Computed values

We ran r²SCAN+rVV10 on initially bare NbN(100), after adsorbing 7.7 H per nm² (0.78 nm² cell) (remark: a rebuilt layer, which a real surface needn't reach) and found that its mean QTAIM (Bader) atomic charge in the starting surface, surface Nb subsequently bonded to 1 added H is 1.77 e, its q_Nb from Bader analysis, averaged over surface Nb with 1 bonded added H, after modification is 1.66 e, its mean d(Nb–N) of intact back bonds, pre-modification, surface Nb receiving 1 added H is 2.195 angstrom and its average backbond length to N after the modification for surface Nb bound to 1 of the added H (intact backbonds only) is 2.195 angstrom. When the band of the Zr-O stretch of OH bonded to In and Zr (one mode per cell) at the reacting site before the step O-ZrCl3* + H2O → O-ZrCl2(OH)* + HCl (earlier: ZrCl4 binds at O-H and loses Cl as HCl) on amorphous InGaZnO<sub>4</sub> surface with 6.9 OH groups per nm² (slab model with a cell area of 1.2 nm²) is calculated with GGA-PBEsol (remark: not checked against measurements; one small patch, and a learned potential made the glass; other bonds also changed, which the equation doesn't show; less sure, as it couples to atoms that were held; rough, from few k-points), the sum of the two in-plane components of the infrared intensity per cell is 330 km/mol. When atomic F adsorbed on Al/Rh-terminated RhAl(110) precovered with 9.9 F per nm² (periodic surface cell of 1.01 square nanometres) is calculated with rev-vdW-DF2 (remark: this method missed its lab check on clean surfaces; the surface itself rearranges; the layer rearranges into a lower form than its reference; the layer has a lower arrangement that the search missed; the search may have missed a lower arrangement of the layer; may include a further rebuilding of the surface), the chemisorption or physisorption energy (negative if bound) is -4.96 eV and the ΔE<sub>ads</sub> relative to the clean surface (positive = weaker adsorption) is -0.24 eV. We ran RPBE + transition-state theory with a kT/h prefactor on an O dangling bond attached through one Si back-bond near the SiO<sub>2</sub>/Si(110) interface (5.7 Å into the amorphous SiO2 from interface 1, total charge 0, reaction: O-H → bare O + H on a nearby anion) (remark: one path at one site in one model; not checked against measurements) and found that its log₁₀ of the forward reaction rate (s⁻¹) including zero-point energy at 125 °C is -15.9 and its log₁₀ of the forward reaction rate (s⁻¹) including zero-point energy at 400 °C is -3.9. When the Mg-F pair (Mg<sub>Ga</sub>–F<sub>i</sub>) in α-GaN (charge -1, spin 1/2, about Cs symmetry, nucleus: Ga with 4 N at 1.89 to 1.96 Å, 1.89 Å from the atom with the most spin) is calculated with DD-PBE0 on HSE06 geometries (remark: the isotropic part lacks core polarization), the gallium-69 contact hyperfine constant is -96.1 MHz and the Ga-69 dipolar hyperfine constant A<sub>dip</sub> (A∥ = A<sub>iso</sub> + 2A_dip) is 3.20 MHz. When an O atom (bonded to 3 In; 3.63 Å from the defect) at an O vacancy (charge +2; the missing O was bonded to 3 In; nearest metals In at 2.0 Å, In at 2.5 Å, In at 3.4 Å, In at 3.5 Å and In at 3.7 Å) in amorphous In-Zn-O with In:Zn = 2:1 is calculated with r2SCAN meta-GGA (remark: not checked against measurements; a learned potential made the glass; without the cell's charged background, about 0.2 eV higher per unit of positive charge; with the core hole its sign may differ), the initial-state O 1s core-level shift (CLS) from the mean O binding energy in the defect-free film is -0.71 eV and the initial-state O 1s core-level binding energy shift relative to the same atom in the defect-free structure is -0.15 eV. When a Pt dopant on an Al site (Pt<sub>Al</sub>) in 2H-AlN (charge +2, spin 1/2, about Cs symmetry, nucleus: N with 3 Al at 1.94 to 1.95 Å and 1 Pt at 1.97 Å, 1.97 Å from the atom with the most spin) is calculated with r²SCAN on HSE06 geometries (remark: in a test radical the isotropic part was over 25% off the all-electron value), the isotropic hyperfine parameter A<sub>iso</sub> of ¹⁴N is 3.73 MHz and the ¹⁴N anisotropic hyperfine constant b (A∥ = a + 2b) is 4.55 MHz. We ran HSE06 on r²SCAN geometries on an O atom (bonded to 2 In and 2 Ga; to 1 In and 2 Ga without the defect; 2.59 Å from the defect) at an O vacancy holding one H (charge -1; as H on metal; the missing O was bonded to 2 In and 1 Ga; nearest metals Ga at 1.5 Å, In at 2.0 Å, In at 2.6 Å, In at 3.2 Å and Ga at 3.2 Å) in amorphous In-Ga-O with In:Ga = 2:1 (remark: such values missed their lab check; a learned potential made the glass; it may ionize in a larger cell; metals trap two of the electrons, and in HSE06 such forms are almost never as stable as charge +1) and found that its ¹⁷O NMR quadrupolar coupling parameter C_Q is -2.29 MHz. When a Cl atom (bonded to Ti, and to Hf of the surface) of intact adsorbed TiCl4 on clean m-HfO<sub>2</sub>(001) (surface concentration Γ = 0.95 nm⁻²) is calculated with r²SCAN on r²SCAN+rVV10 geometries (remark: the surface is metastable, as it has a lower form; at best metastable, as a reacted form is lower), the ground-state Bader charge of Cl is -0.62 e, the Bader charge on core-ionised Cl, counting the hole's positive charge is 0.03 e and the Bader electrons gained by the adsorbate upon core-hole creation (overestimates the charge transfer) is 0.21. When Ce-substituted cubic SrTiO<sub>3</sub> (Pm-3m) ([Ce] = 6.2×10²⁰ cm⁻³, 3.7% of Ti sites) (neutral dopants in a periodic supercell, undoped r2SCAN lattice parameters, without SOC) is calculated with LAK on r²SCAN geometries (remark: not checked against measurements; forms that distort the whole host were lower), the shift of the valence band maximum on doping, referenced to the host atomic cores is -0.027 eV, the VBM spectral weight is 99 %, the percentage contribution of cerium to the valence band maximum (VBM) is 0.0 %, the ΔE<sub>C</sub> on doping (host-core aligned) is 0.027 eV, the Bloch character retained by the conduction band edge is 82 % and the CBM weight on Ce is 0.1 %. When bare Pd(111) following chlorine adsorption, 11.4 × 10¹⁴ cm⁻² Cl added (in-plane supercell area: 0.79 nm2) is calculated with r²SCAN+rVV10 (remark: a rebuilt layer, which a real surface needn't reach; its electronic state is in doubt; r2SCAN+rVV10's magnetism here may be an artefact), the mean QTAIM (Bader) atomic charge in the starting surface, surface Pd subsequently bonded to 1 added Cl is -0.03 e, the q_Pd from Bader analysis, averaged over surface Pd with 1 bonded added Cl, after modification is 0.16 e, the d<sub>bb</sub>(Pd–Pd), mean over intact back bonds, before modification, surface Pd bonded to 1 added Cl is 2.754 angstrom and the mean d(Pd–Pd) of intact back bonds, post-modification, surface Pd with 1 added Cl is 2.754 angstrom. When an interstitial Os atom (Os<sub>i</sub>) in hexagonal TaN in P-62m, no. 189 is calculated with PBEsol on r²SCAN geometries (remark: not checked against measurements; may not be converged with the cell's size), the E<sub>sol</sub>(Os) vs. bulk Os is 8.86 eV. We ran HSE06 on r²SCAN geometries on a Ga atom (bonded to 4 O; to 5 O without the defect; 3.74 Å from the defect) at an O vacancy holding two H (charge +2; as one H on metal and a hydroxyl; the missing O was bonded to 3 Ga; nearest metals Ga at 1.6 Å, Ga at 2.6 Å, Ga at 3.0 Å, Ga at 3.3 Å and Ga at 3.3 Å) in amorphous Ga-Zn oxide (Ga:Zn = 5:1) (remark: such values missed their lab check; a learned potential made the glass; the sign means little, as η is near 1) and found that its C_Q (e²qQ/h) of ⁷¹Ga is -13.2 MHz. When a surface Mo atom (bonded to 2 O and 10 Mo, and to Cl of the adsorbate; 1.1 Å below the adsorbate-free surface's top heavy atom; one of 2 alike) beside intact adsorbed WCl5 on Mo(110)-(2×1)-O (θ = 1/2, 3-fold hollow sites) (surface concentration Γ = 0.89 nm⁻²) is calculated with r²SCAN on r²SCAN+rVV10 geometries (remark: partly dissociated, with a bond stretched by over 18%; at best metastable, as a reacted form is lower), the ground-state Bader charge of Mo is 0.69 e and the initial-state Mo 3d5/2 CLS range over like atoms (max − min) is 0.06 eV. When vacancy-mediated migration of La in cubic NiAl in Pm-3m, no. 221 (substituting for Al, as a complex with a vacant Al site) is calculated with r2SCAN meta-GGA, the Bader charge of La in the lowest-energy configuration is 1.19 e, the local magnetic moment on La in the most stable configuration is 0 μB, the relaxation volume Ω<sub>rel</sub> of the lowest-energy state is 12.6 Å^3 and the shortest La–Ni interatomic distance in the most stable configuration is 2.48 angstrom. When the Mg-P pair (Mg<sub>Si</sub>–P<sub>C</sub>) in 4H-SiC in P6<sub>3</sub>mc, no. 186 (4H polytype, charge 0, spin 1/2, on the quasi-cubic site of C and the quasi-cubic site of Si, about Cs symmetry, nucleus: Si with 4 C at 1.85 to 1.89 Å, 1.85 Å from the atom with the most spin, mean of 2 alike) is calculated with HSE06 hybrid DFT (remark: the isotropic part lacks core polarization), the eigenvalue of A(²⁹Si) closest to zero is 28.9 MHz, the ²⁹Si A-tensor principal component of second-largest magnitude is 29.6 MHz and the largest-magnitude principal component of A(²⁹Si) is 30.3 MHz. When gaseous Nb(tBu)F4 (name: (tert-butyl)tetrafluoroniobium) is calculated with ωB97X-D3(BJ), the Nb–C distance (center to ligand) is 2.130 angstrom, the min. Nb-F distance (centre to ligand) is 1.852 angstrom, the longest Nb(center)–F(ligand) distance is 1.877 angstrom, the min ∠C-Nb-F is 89 °, the maximum C–Nb–F valence angle is 115 ° and the smallest angle subtended at niobium by two bonded fluorine atoms is 89 °. When the Al-Si pair (Al<sub>Si</sub>–Si<sub>N</sub>) in beta-Si<sub>3</sub>N<sub>4</sub> (at the N site with 3 Si neighbors (average distance 1.74 Å), spin moment 0 μB in the 0 charge state and 1 μB in the -1 charge state, with the 0 charge state in a metastable structure) is calculated with HSE06 hybrid DFT (remark: one charge is never the lowest (negative U); the pair isn't bound at some charges; such values missed their lab check), the Franck–Condon energy E<sub>FC</sub> in final charge state 0, from the ground-state geometry of initial charge state -1 is 1.23 eV, the HR factor, q = 0, starting at the q = -1 geometry is 27, the 1D effective phonon energy ħΩ, charge 0, 0/-1 CCD is 40 meV, the Franck–Condon energy E<sub>FC</sub> in final charge state -1, from the ground-state geometry of initial charge state 0 is 1.42 eV, the HR factor, q = -1, starting at the q = 0 geometry is 35 and the 1D effective phonon energy ħΩ, charge -1, 0/-1 CCD is 37 meV. We ran G0W0@r²SCAN + r²SCAN relaxation energies on an Er dopant on a Be site (Er<sub>Be</sub>) in bromellite (BeO) (remark: the host's gap may be too narrow; not converged with the cell's size; not checked against measurements; 4f levels left out) and found that its (0/−) CTL above the VBM is 9.03 eV. When the N-N pair (N<sub>O</sub>–N<sub>O</sub>) in A-type La<sub>2</sub>O<sub>3</sub> (charge +1, spin 1/2, on the O site with 6 La at a mean 2.73 Å and the O site with 4 La at a mean 2.39 Å, about Cs symmetry, nucleus: O with 4 La at 2.35 to 2.43 Å, 4.96 Å from the atom with the most spin) is calculated with HSE06 hybrid DFT (remark: this charge is never the stable one), the oxygen-17 hyperfine interaction tensor eigenvalue closest to zero is -2.09 MHz, the ¹⁷O principal hyperfine coupling constant (middle by magnitude) is -2.11 MHz, the oxygen-17 hyperfine interaction tensor eigenvalue farthest from zero is -4.39 MHz and the core-polarization contribution to the ¹⁷O isotropic hyperfine coupling constant is 0.55 MHz. When a fluorine adatom on rhodium (111) is calculated with transition-state theory on RPBE with PBEsol's prefactor (remark: the same calculation in r2SCAN+rVV10 missed its lab check on barriers; only a scale, as the barrier is under 3 kT), the surface-diffusion hop rate per path, lowest-barrier direction, 25 °C is 6.2e+11 s⁻¹, the surface-diffusion hop rate per path, lowest-barrier direction, 100 °C is 1e+12 s⁻¹, the surface-diffusion hop rate per path, lowest-barrier direction, 250 °C is 1.8e+12 s⁻¹ and the surface-diffusion hop rate per path, lowest-barrier direction, 400 °C is 2.5e+12 s⁻¹. We ran HSE06 ΔSCF on r²SCAN geometries on non-crystalline In–Ga–Zn oxide with [In]:[Ga]:[Zn] = 2:3:1 (quenched sample no. 8, free of defects) (remark: such values missed their lab check; a learned potential made the glass) and found that its shift in the average binding-energy separation (O 1s minus In 3d) with respect to crystalline In<sub>2</sub>O<sub>3</sub> is 0.19 eV, its change in the average O 1s − Ga 2p binding energy difference relative to crystalline β-Ga<sub>2</sub>O<sub>3</sub> is -0.14 eV and its shift in the average binding-energy separation (O 1s minus Zn 2p) with respect to crystalline ZnO is -0.11 eV. When the gas-phase dissociative electron attachment e⁻ + CrO2(NEtMe)2 → CrO2(NEtMe)⁻ + NEtMe is calculated with PBE0-D3(BJ)//ωB97X-D3(BJ) (remark: not checked against measurements; the double hybrid and the other functionals disagree), the thermodynamic threshold energy at 0 K is 0.17 eV. When a neutral S atom on C's site in H-terminated diamond(110) (1.07 nm² simulation cell) is calculated with r²SCAN+rVV10 (remark: a carrier lies partly on the slab's underside; the reference's carrier lies at the surface, so it depends on that one's depth), the Bader atomic charge of S in layer 1 is 0.41 e.